monoclinic Ga<sub>3</sub>AlP<sub>2</sub>As<sub>2</sub> (space group Pm) by DFT-PBEsol → average electron effective mass 0.12 m0
monoclinic SbNO (space group Cc) by mBJ → average electron effective mass 0.73 m0
hexagonal Fr<sub>3</sub>OI (space group P6<sub>3</sub>/mmc) by DFT-HSE06 → average electron effective mass 0.27 m0
trigonal Mg<sub>2</sub>MnBr<sub>6</sub> (space group P-31m) by r2SCAN+rVV10 (remark: doubtful) → average electron effective mass 2.35 m0
triclinic Y<sub>2</sub>Ga<sub>2</sub>I<sub>5</sub>Cl<sub>3</sub> (space group P1) by r2SCAN+rVV10 (remark: doubtful) → average electron effective mass 1.24 m0
triclinic In<sub>3</sub>GaS<sub>6</sub> (space group P1) by DFT-PBEsol → average electron effective mass 0.20 m0
tetragonal RaBe<sub>2</sub>P<sub>2</sub> (space group I4/mmm) by r2SCAN+D3(BJ)-ATM → average electron effective mass 0.50 m0
tetragonal Mg<sub>2</sub>AgGaSe<sub>4</sub> (space group I-42m) by r2SCAN+rVV10 → average electron effective mass 0.17 m0
orthorhombic K<sub>2</sub>PdTe<sub>2</sub> (space group Immm) by DFT-r2SCAN → average electron effective mass 0.40 m0
rhombohedral NaLi<sub>2</sub>MoO<sub>3</sub>F<sub>3</sub> (space group R3) by DFT-PBEsol (remark: doubtful) → average electron effective mass 4.74 m0
ZrTiS4 (space group P2/m), sheet, 2 layers by HSE06+D3 → average electron effective mass 0.45 m0
orthorhombic SnTeS<sub>4</sub> (space group Pmn2<sub>1</sub>), 2D sheet, 1L by DFT (LDA) → average electron effective mass 0.44 m0
orthorhombic HfSn<sub>2</sub>GeO<sub>8</sub> (space group Cmmm) by optB86b-vdW → average electron effective mass 0.28 m0
monoclinic ZnScAlSnN<sub>4</sub> (space group Pm) by LAK → average electron effective mass 0.22 m0
tetragonal Rb<sub>2</sub>SnBr<sub>2</sub>Cl<sub>4</sub> (space group I4/mmm) by HISS → average electron effective mass 0.48 m0
monoclinic WMo<sub>2</sub>S<sub>5</sub>Te (space group Cm), 2D sheet, 1L by r2SCAN+D3(BJ) → average electron effective mass 0.50 m0